First-principles data

formula & space group & system & theory & result \\
\hline
ordered Ag2S0.5Se0.5 & P4mm, #99 & cobalt replacing silver, 1 in every 16 substituted & DFT (r2SCAN) & computed widest gap near the Fermi level 0.455 eV; computed gap between filled and empty levels 0.455 eV \\
TaNbSn4 & I4/mcm & Pb substituting for Sn, 1 in 16 & DFT (PBEsol) & substitution energy 0.59 eV \\